With r2SCAN+U, we obtain for CsFeMoF6 [Imma] a net magnetization of 0.33 μ_B/atom. With r2SCAN+rVV10, we obtain for CsAgLaBr6 [C2] a net magnetization of 0.00 μ_B/atom. Calculations on VFe2Ni [R-3m] with r²SCAN yield a net magnetization of 0.78 μ_B/atom. With r²SCAN, we obtain for Eu2Cu(SO4)2(OH)4 [P2_1/c] a net magnetization of 0.62 μ_B/atom. Calculations on RhPt3 [Pm-3m] with r²SCAN yield a net magnetization of 0.52 μ_B/atom. Calculations on Ti2MnNiPt2Ga2 [P-4m2] with r²SCAN yield a net magnetization of 0.08 μ_B/atom. With r²SCAN, we obtain for Co4Pd2Pt [Cmmm] a net magnetization of 1.24 μ_B/atom. Calculations on Ba5Sb [C2/m] with r²SCAN yield a net magnetization of 0.05 μ_B/atom. With r2SCAN+rVV10, we obtain for Y2As [Pnma] a net magnetization of 0.00 μ_B/atom. With r2SCAN+U, we obtain for BaFeCr2O8 [C2/m] a net magnetization of 0.33 μ_B/atom. With r²SCAN, we obtain for Ag4ZrF10 [I4/m] a net magnetization of 0.13 μ_B/atom. With r2SCAN+rVV10, we obtain for La6AgTe8 [R-3] a net magnetization of 0.05 μ_B/atom. With r²SCAN, we obtain for La4FeAu [C2/c] a net magnetization of 0.11 μ_B/atom. With r²SCAN, we obtain for MnFeCo2Ga4 [C2/m] a net magnetization of 0.00 μ_B/atom. With r2SCAN+rVV10, we obtain for Rb3Ce3YS8 [R-3m] a net magnetization of 0.13 μ_B/atom. With r2SCAN+rVV10, we obtain for RaN [C2/m] a net magnetization of 0.00 μ_B/atom.